First-principles data

* (100) ordered Sn0.8Ge0.2Te surface [I4], slab thickness = 19.7 Å: DFT-LDA (remark: doubtful: it includes the strain energy of another functional's geometry) surface energy γ 0.37 J/m^2
* TiGeO4 [C2/m], (100) surface, 9.3 Å film: DFT-LDA (remark: doubtful: it includes the strain energy of another functional's geometry) surface energy γ 1.47 J/m^2
* (100) Ti3MoIr2 surface [Cmmm], slab thickness = 10.9 Å: PET-MAD-S 1.6 (machine-learned potential) surface energy γ 2.74 J/m^2
* (100) ZrAu2 surface [I4/mmm], slab thickness = 5.3 Å: r²SCAN surface energy γ 1.83 J/m^2
* (100) K2NaCdF6 surface [I4/m], slab thickness = 9.0 Å: HISS (remark: doubtful: it includes the strain energy of another functional's geometry) surface energy γ 0.35 J/m^2
* (10-10) Ag3Sn surface [P63/mmc], slab thickness = 10.3 Å: WC (remark: doubtful: it includes the strain energy of another functional's geometry) surface energy γ 0.80 J/m^2
* (001) Fe5Co6Al surface [Immm], slab thickness = 6.0 Å: r²SCAN surface energy γ 2.85 J/m^2
* (001) VPd2NiGe2 surface [P21/m], slab thickness = 21.6 Å: r²SCAN (remark: doubtful) surface energy γ 1.46 J/m^2
* Y2HfN3 [P-3m1], (11-20) surface, 10.0 Å film: r²SCAN surface energy γ 2.52 J/m^2
* TiV3C2P2 [P3m1], (11-20) surface, 7.6 Å film: GGA-PBEsol surface energy γ 2.85 J/m^2
* Ta2Nb5 [I4/mmm], (110) surface, 4.6 Å film: HSE (remark: doubtful: it includes the strain energy of another functional's geometry) surface energy γ 2.40 J/m^2
* Ti5Zn2Al [I4/mmm], (100) surface, 9.9 Å film: r²SCAN surface energy γ 1.91 J/m^2